Computed values

1. Ca1 Pb31 Se32 [No. 221]: HSE06 calculated bandgap energy 0.8 eV
2. Si2 Th1 W1(210) surface [No. 62]: LDA surface energy 1.8 J/m^2
3. Ce1 Cu1 Ni1(20-1) surface [No. 12]: r2SCAN (remark: on (20−1), C next to Ce, Cu and Ni, O to Ce and Cu) adsorption energy ΔE_ads of CO2 dissociated into neighboring fragments, calculated with r2SCAN -3.44 eV
4. Dy1 Pd2 Si2 [No. 139]: r2SCAN meta-GGA (r2SCAN) adsorption energy for *H -0.46 eV, E_ads of CO (r2SCAN) -1.155 eV, r2SCAN adsorption energy of H relative to that of CO 0.70 eV
5. C1 Co1 Na3 O7 P1 [No. 11]: r2SCAN+U heat of formation -2.1 eV/atom
6. In1 S8 Zr4(0001) surface [No. 166]: the study of adsorption in HSE06 (starting from r2SCAN's structures) HSE06 adsorption energy of H 1.00 eV
7. Ca1 O1, iron-on-calcium substitution (Fe(Ca)): the study of a defect in HSE06 (in r2SCAN's lattice) EC − ED (HSE06) 3.02 eV, acceptor transition level of the defect above the valence band maximum (HSE06) 4.89 eV, deepest defect transition level measured from the nearer of the VBM and CBM (HSE06) 2.30 eV
8. garnet-type Na3Ga3Te2O12(100) surface: r2SCAN (remark: may be polar) surface energy 1.6 J/m^2